## Hg2 Ni1 O6 Te1 (R-3), substitutional Al on the Hg site, on 1 of 8 sublattice sites
r2SCAN+rVV10 results
remark: not the ground state; doubtful: the moment doesn't fit the electron count, so bands are partly filled on this k-mesh
net spin magnetisation per cell: 7.844 Bohr magnetons
maximum local spin moment: 1.679 Bohr magnetons

## Ge1 La2 Mg1 O6 (R-3), substitutional Cr on the Ge site, on 1 of 4 sublattice sites
GAM results
net spin magnetisation per cell: 2 Bohr magnetons
maximum local spin moment: 2.171 Bohr magnetons

## In1 S3 Y1 Zn1 (Cmcm), neutral Zn-on-In antisite defect, supercell of 36 atoms
PBEsol+U results
net spin magnetisation per cell: 0.997 Bohr magnetons
maximum local spin moment: 0.311 Bohr magnetons

## chalcopyrite AgInS₂, substitutional Ta on the Ag site, on 1 of 10 sublattice sites
PBEsol results
remark: doubtful: the moment doesn't fit the electron count, so bands are partly filled on this k-mesh
net spin magnetisation per cell: 0.995 Bohr magnetons
maximum local spin moment: 0.371 Bohr magnetons

## Ag1 Cl6 Co1 Rb2 (Fm-3m), substitutional O on the Cl site, on 1 of 24 sublattice sites
DD-r2SCANH results
net spin magnetisation per cell: 7 Bohr magnetons
maximum local spin moment: 2.434 Bohr magnetons

## Sr2Ru2O7 (I41/amd), N substituting for O (next to 4 Sr), 1 in 28
r2SCAN results
remark: doubtful
net spin magnetisation per cell: 25 Bohr magnetons

## O6 V2 Zn1 (Amm2), neutral Zn-on-vanadium antisite defect (7-fold site), supercell of 36 atoms
PBEsol results
remark: doubtful: the moment doesn't fit the electron count, so bands are partly filled on this k-mesh
net spin magnetisation per cell: 2.752 Bohr magnetons
maximum local spin moment: 1.285 Bohr magnetons

## Cd1 Cl6 Cs2 Sr1 (Fm-3m), neutral Sr interstitial, supercell of 30 atoms
mBEEF results
net spin magnetisation per cell: 0.002 Bohr magnetons
maximum local spin moment: 0.377 Bohr magnetons

## Ba4 Ir1 O6 (R-3c), substitutional Rb on the Ba site (8-fold site), on 1 of 16 sublattice sites
r2SCAN results
net spin magnetisation per cell: 5 Bohr magnetons
maximum local spin moment: 0.699 Bohr magnetons

## In3Al3N5P (Cm), neutral N vacancy (site 1 of 5), 36-atom cell
TPSSh results
remark: doubtful
net spin magnetisation per cell: 0.000 Bohr magnetons
maximum local spin moment: 0.000 Bohr magnetons

## Mn1 O6 W1 Zn2 (R3), substitutional Cd on the Mn site, on 1 of 4 sublattice sites
r2SCAN+rVV10 results
remark: not the ground state
net spin magnetisation per cell: 15 Bohr magnetons
maximum local spin moment: 4.259 Bohr magnetons

## SrMnSn (P4/nmm), neutral Sr vacancy, 24-atom cell
PBEsol results
remark: doubtful
net spin magnetisation per cell: 0.000 Bohr magnetons

## Na1 Se1 (P6₃/mmc), substitutional As on the Se site, on 1 of 16 sublattice sites
r2SCAN+D4 results
net spin magnetisation per cell: 1 Bohr magnetons
maximum local spin moment: 0.318 Bohr magnetons

## Mg2CdZn3Te6 (P1), neutral Zn vacancy (site 2 of 3), 24-atom cell
r2SCAN results
remark: doubtful: the moment doesn't fit the electron count, so bands are partly filled on this k-mesh
net spin magnetisation per cell: 1.637 Bohr magnetons
maximum local spin moment: 0.260 Bohr magnetons

## Na2 O3 S1 (P-3), neutral vacancy on the S sublattice, supercell of 36 atoms
PBEsol+SOC results
net spin magnetisation per cell: 3.999 Bohr magnetons
maximum local spin moment: 1.027 Bohr magnetons
magnitude of the largest atomic orbital magnetic moment: 0.002 Bohr magnetons

## Ag1 Al1 O8 Se2 (C2/m), substitutional Ta on the Se site, on 1 of 8 sublattice sites
PBEsol results
net spin magnetisation per cell: 1 Bohr magnetons
maximum local spin moment: 0.259 Bohr magnetons